DFT results

Task: estimate the RPBE on r2SCAN geometries result for Bi dissolved in orthorhombic TiSi (titanium monosilicide) [#62] (rich limits set by the pure elements or spontaneous vacancies, ignoring other compounds) (remark: the same calculation in r2SCAN missed its lab check; this route is in doubt).
Answer: equilibrium activation energy Q for diffusion via Si vacancies in the Ti-rich limit, measured from its lowest-energy site 3.28 eV and equilibrium activation energy for diffusion by the Si vacancy mechanism, relative to its most stable site (Si-rich limit) 4.76 eV

Task: estimate the DFT-r2SCAN result for dissolved Li in NbSi2 [P6222] (rich limits set by the pure elements or spontaneous vacancies, ignoring other compounds) (remark: this method missed its lab check).
Answer: equilibrium activation energy Q for diffusion via Si vacancies in the Nb-rich limit, measured from its lowest-energy site 2.37 eV and equilibrium activation energy for diffusion by the Si vacancy mechanism, relative to its most stable site (Si-rich limit) 3.26 eV

Q: What does optB86b-vdW on r2SCAN geometries give for dissolved Sb in IrSi [Pnma] (rich limits set by the pure elements or spontaneous vacancies, ignoring other compounds) (remark: the same calculation in r2SCAN missed its lab check; this route is in doubt)?
A: The equilibrium activation energy Q for diffusion via Si vacancies in the Ir-rich limit, measured from its lowest-energy site is 3.20 eV and the equilibrium activation energy for diffusion by the Si vacancy mechanism, relative to its most stable site (Si-rich limit) is 4.50 eV.

Task: estimate the PBEsol on r2SCAN geometries result for Sn dissolved in orthorhombic TiSi₂ (titanium disilicide) [#63] (rich limits set by the pure elements or spontaneous vacancies, ignoring other compounds) (remark: the same calculation in r2SCAN missed its lab check).
Answer: equilibrium activation energy Q for diffusion via Si vacancies in the Ti-rich limit, measured from its lowest-energy site 0.54 eV and equilibrium activation energy for diffusion by the Si vacancy mechanism, relative to its most stable site (Si-rich limit) 1.55 eV